DFT (r2SCAN) run on ScRh2Sn2 (P4/nmm), (102) surface (remark: perhaps lowered by a distortion) finished: surface energy = 0.68 J/m²
hybrid DFT (HSE06) run on arsenopyrite-type FeAsSe finished: calculated Eg^dir = 1.33 eV [expt.: band gap = 0.6 eV (arsenopyrite type, ceramic, thermal gap, from resistivity at 600-900 K, resistivity vs temperature)]
DFT (r2SCAN) run on AgAu8 (I4/mmm) finished: magnetic moment = 0.00 μB/atom
r2SCAN+rVV10 run on monoclinic Ge2AsTe6 (C2/c, No. 15), Se_i center (remark: with one Te atom pushed out of its site) finished: ΔV on adding one Se atom = 48.7 Å3
hybrid DFT (HSE06) run on monoclinic Mg3Al14O24 (Cm, No. 8) finished: calculated electronic band gap = 6.47 eV
hybrid DFT (HSE06) run on SrMg3SiN4 (I41/a) finished: calculated electronic band gap = 3.76 eV [expt.: optical gap = 3.9 eV (tetragonal, UCr4C4-type)]
r2SCAN+rVV10 run on tetragonal Mg24Zn7MoTe32 (P-42m, No. 111) finished: shear modulus G = 14 GPa, Young modulus = 37 GPa
HSE06 (on a learned potential's structures, which DFT didn't relax again where its forces were small, with any size correction from that potential's own relaxations, and in HSE06's lattice) run on orthorhombic InGaSnO5 (Pnma, No. 62), ion: O, by: vacancy, directions: 3 (remark: here with no correction for the supercell's size) finished: Em(V_O) for 3D percolation (HSE06) = 2.54 eV
DFT-PBEsol run on tetragonal Hf3Ge2 (P4/mbm, No. 127), elements: metals finished: minimum site-exchange energy of two unlike atoms = 4.54 eV
hybrid DFT (HSE06) run on rhombohedral Na3GdI3Cl3 (R3, No. 146) finished: calculated Eg^dir = 4.34 eV
DFT-PBEsol run on spinel ZnIn2O4 (Fd-3m, No. 227) finished: shear modulus G = 60 GPa, Young modulus = 160 GPa
DFT (r2SCAN) run on orthorhombic Cs12PdIr3F28 (010) (Immm, No. 71) finished: surface energy = 0.23 J/m²
DFT (r2SCAN) run on LaRu3B2 (P6/mmm), (20-21) surface finished: surface energy = 1.94 J/m²
r2SCAN+rVV10 run on monoclinic Ag2In2GeSe6 (110) (Cc, No. 9) (remark: may be polar) finished: surface energy = 0.45 J/m²
r2SCAN+U+rVV10 run on La3VO6 (Cmc21), (110) surface finished: surface energy = 0.97 J/m²
hybrid DFT (HSE06) run on beta-ZrNI finished: calculated electronic band gap = 1.45 eV
r2SCAN+rVV10 run on rhombohedral TmBiPo3 (R-3m, No. 166), spin-paired calculation finished: V/N = 36.6 Å³ per atom
DFT (r2SCAN) run on tetragonal Ag2MgGeS4 (001) (I-4, No. 82) finished: surface energy = 0.56 J/m²
hybrid DFT (HSE06) run on orthorhombic YGaSe3 (Cmc2_1, No. 36) finished: calculated electronic band gap = 2.11 eV
DFT (r2SCAN) run on monoclinic Pd5Ge2 (C2/c, No. 15), N_i center finished: ΔV on adding one N atom = 6.3 Å3, total magnetic moment of the cell with one extra N atom relative to the pristine cell = 0.00 μB
DFT (r2SCAN) run on monoclinic BiGaO4 (P2/c, No. 13) finished: enthalpy of formation = -1.36 eV per atom
RPBE run on hexagonal SmMgPd (P-62m, No. 189) (remark: −2.61 eV on another face) finished: Ead of O using RPBE = -2.85 eV
r2SCAN+rVV10 run on Al (Fm-3m), (100) surface finished: surface energy = 1.24 J/m² [expt.: Al (Fm-3m): mean surface energy = 1.08 J/m² (solid at melting point)]
r2SCAN+rVV10 run on tetragonal NaGa2PSe2 (I-4m2, No. 119) finished: D_calc = 4.01 g/cm^3, decomposition energy ΔEd (compound minus competing phases) = 52 meV atom⁻¹, crystal binding energy relative to isolated atoms = 3.48 eV per atom